DFT results

interstitially incorporated O close to where the SiO2 film meets the 4H-SiC(1-100) substrate, 1.8 Å into the 4H-SiC from interface 2, bonded to 1 C + 1 Si at charge +2, bonded to 3 Si at charge -2 by DFT-HSE06 (remark: one site in one model; one charge is only metastable; includes a wider rearrangement of the stack; the defect moves or rebonds away from this site; this method missed its lab check) -> Et − Ev (0/-2), 4H-SiC 3.56 eV, 0/-2 transition level below the CBM of 4H-SiC -0.43 eV, ε(0/-2) − E_VBM, a-SiO2 6.06 eV, EC − Et (0/-2, a-SiO2) 1.42 eV
O vacancy near the Al2O3/4H-SiC(0001) interface, 0.8 Å into the amorphous Al2O3 from interface 1, the Si face, (0001), of 4H-SiC against Al2O3 by TASK (remark: one site in one model; one charge is only metastable; includes a wider rearrangement of the stack; the same calculation in HSE06 missed its lab check) -> Et − Ev (0/-1), 4H-SiC 5.12 eV